First-principles data

| Compound | Space group | System | experiment | Method | Theoretical band gap [eV] |
|---|---|---|---|---|---|
| rocksalt PbSe | - | +2.4% biaxial strain in the (110) plane, other dimensions held | unstrained PbSe (Fm-3m): band gap 0.27 eV (approximate) | DFT-HSE06 | 0.83 |
| Cs₂Ag₂HfS₄ | C222 | - | - | DD-RSH-CAM+SOC | 3.92 |
| CsRbLi₂Zn₂O₄ | C222 | - | - | DFT-HSE06 | 4.02 |
| Rh4Bi4Se3S | R3 | +0.8% uniaxial strain along [11-20] | - | DFT-HSE06 | 0.79 |